Compound  Theory  Largest lasting moment of a d shell in the paramagnet [μB]  Largest instantaneous moment of a d shell [μB]
quaternary Heusler CoCrFeGa  PBEsol+DMFT  1.906  2.666